Simulation summary

With HSE06 + a hydrogenic model with r2SCAN's band mass, we obtain for Sn on Al's site in In3AlAs4 (P-43m) (an ordered alloy) (remark: spin-orbit coupling matters here, and is left out; this method missed its lab check) a transition level above valence band (+1/0) of 1.04 eV and a transition level below conduction band (+1/0) of 0.00 eV.